Formula	Space group	Theory	Remark	Result
rhombohedral LaAlO3	R-3c	r2SCAN meta-GGA	-	weighted surface energy of the Wulff shape 1.54 J/m^2; area fraction of the dominant facet family in the Wulff shape 25 %; flatness of the minimum-surface-energy crystal shape 1; Wulff shape elongation 1; Wulff crystal sphericity 0.96; energy of formation of a 5 nm nanocrystal -3.486 eV atom⁻¹
W5Ge3	P4mm	r2SCAN meta-GGA	-	weighted surface energy of the Wulff shape 1.42 J/m^2; area fraction of the dominant facet family in the Wulff shape 40 %; flatness of the minimum-surface-energy crystal shape 1.59; Wulff shape elongation 1; Wulff crystal sphericity 0.83; energy of formation of a 5 nm nanocrystal 0.433 eV atom⁻¹
FeNi3	C2/m	r2SCAN meta-GGA	-	weighted surface energy of the Wulff shape 2.35 J/m^2; flatness of the minimum-surface-energy crystal shape 1.03; Wulff shape elongation 1; Wulff crystal sphericity 0.93; energy of formation of a 5 nm nanocrystal 0.098 eV atom⁻¹
Sr4BeSb2Te2	Pccm	r2SCAN+rVV10	-	weighted surface energy of the Wulff shape 0.46 J/m^2; area fraction of the dominant facet family in the Wulff shape 36 %; flatness of the minimum-surface-energy crystal shape 1.07; Wulff shape elongation 1.2; Wulff crystal sphericity 0.81; energy of formation of a 5 nm nanocrystal -1.265 eV atom⁻¹
Ta22TlGa5SnC16	P3m1	r2SCAN meta-GGA	-	weighted surface energy of the Wulff shape 0.84 J/m^2; area fraction of the dominant facet family in the Wulff shape 74 %; flatness of the minimum-surface-energy crystal shape 5.15; Wulff shape elongation 1; Wulff crystal sphericity 0.59; energy of formation of a 5 nm nanocrystal -0.468 eV atom⁻¹
Ti8Hg6N5	P-3m1	r2SCAN meta-GGA	-	weighted surface energy of the Wulff shape 0.61 J/m^2; area fraction of the dominant facet family in the Wulff shape 68 %; flatness of the minimum-surface-energy crystal shape 3.88; Wulff shape elongation 1; Wulff crystal sphericity 0.66; energy of formation of a 5 nm nanocrystal -1.002 eV atom⁻¹
Hf18Si19	P-4m2	r2SCAN meta-GGA	-	weighted surface energy of the Wulff shape 1.39 J/m^2; area fraction of the dominant facet family in the Wulff shape 39 %; flatness of the minimum-surface-energy crystal shape 1.47; Wulff shape elongation 1; Wulff crystal sphericity 0.83; energy of formation of a 5 nm nanocrystal -0.577 eV atom⁻¹
LiCuO2	Cmcm	r2SCAN+U	-	weighted surface energy of the Wulff shape 0.58 J/m^2; area fraction of the dominant facet family in the Wulff shape 57 %; flatness of the minimum-surface-energy crystal shape 1.97; Wulff shape elongation 2.1; Wulff crystal sphericity 0.70; energy of formation of a 5 nm nanocrystal -1.180 eV atom⁻¹
Ag14Te	P4/nmm	r2SCAN+rVV10	with most of the surface rearranged	weighted surface energy of the Wulff shape 0.85 J/m^2; area fraction of the dominant facet family in the Wulff shape 39 %; flatness of the minimum-surface-energy crystal shape 1.74; Wulff shape elongation 1; Wulff crystal sphericity 0.88; energy of formation of a 5 nm nanocrystal 0.142 eV atom⁻¹
BaZrP2	R-3m	r2SCAN meta-GGA	-	weighted surface energy of the Wulff shape 0.51 J/m^2; area fraction of the dominant facet family in the Wulff shape 98 %; flatness of the minimum-surface-energy crystal shape 1; Wulff shape elongation 1.11; Wulff crystal sphericity 0.81; energy of formation of a 5 nm nanocrystal -1.241 eV atom⁻¹
BaTi3SbAs3	Fmmm	r2SCAN+rVV10	-	weighted surface energy of the Wulff shape 0.70 J/m^2; area fraction of the dominant facet family in the Wulff shape 62 %; flatness of the minimum-surface-energy crystal shape 3.15; Wulff shape elongation 1.01; Wulff crystal sphericity 0.73; energy of formation of a 5 nm nanocrystal -0.876 eV atom⁻¹
RbAlSe2	C2/c	r2SCAN+rVV10	-	weighted surface energy of the Wulff shape 0.26 J/m^2; area fraction of the dominant facet family in the Wulff shape 43 %; flatness of the minimum-surface-energy crystal shape 1.09; Wulff shape elongation 3.04; Wulff crystal sphericity 0.79; energy of formation of a 5 nm nanocrystal -1.261 eV atom⁻¹